Calculated properties

The recoil ejection of Cl from the surface of Cl-terminated Si(111) (one Cl per surface Si atom) (kick 50° from the outward normal at a random open azimuth to the Cl atom, which has 1 Cl-Si bond to the surface and is outermost, 1.15 nm² cell at 0 K, one trajectory after a recoil of 6.139 eV) was studied in r2SCAN molecular dynamics, where its magnetic moment within the Cl's atomic spheres (at 16.07 fs) equals 0.00 μB, its magnetic moment within the Cl's atomic spheres (at 39.5 fs) equals 0.00 μB, its magnetic moment within the Cl's atomic spheres (at 69.51 fs) equals 0.38 μB, its magnetic moment within the Cl's atomic spheres (at 100.42 fs) equals 0.49 μB, its magnetic moment within the Cl's atomic spheres (at 128.14 fs) equals 0.52 μB and its magnetic moment within the Cl's atomic spheres (at 155.96 fs) equals 0.49 μB.